According to r2SCAN+U and HSE06, CaCoTeO6 (C2) has a largest shear thickness coupling k2 of 1.6 %, a largest clamped film e31f of 0.53 C/m² and a largest harvesting figure of 2.5 GPa.